Computed values

PBE barriers and bonds in kinetic Monte Carlo run on Au overlayer formed on −2%-strained Pd(100) at T = 273 K and F = 0.0014 ML s⁻¹ finished: log₁₀ of the island density N in cm⁻² = 12.46, uncovered fraction of the seed surface after depositing 1 ML = 2.77 %
B3LYP-D3(BJ) run on HF with TFA additive at 120 °C, 1000 Pa (remark: the pressure is the additive's, beside 1,000 Pa of HF) finished: ETS with helper on nitride = -0.45 eV, additive-assisted transition-state energy on oxide = 0.26 eV
r²SCAN+D4 run on mercury(II) tungstate (HgWO4) in C2/c, #15 finished: heat of formation = -1.73 eV/atom; vs observed: formation enthalpy = -937 kJ/mol (298 K)
VASP (PBEsol) run on GaSb grown in a hydrogen ambient (10^−4 bar, 400 °C, anion share 0.5) with Zn at a doping level of 10^19.26 cm⁻³ and given a post-growth anneal at 350 °C (remark: an upper limit) finished: log10(compensating charge concentration [cm^-3]) = 12